Computed values

W2AlInO8 in Pmmm by LDA (remark: doubtful: it includes the strain energy of another functional's geometry) → formation energy per atom -2.33 eV atom⁻¹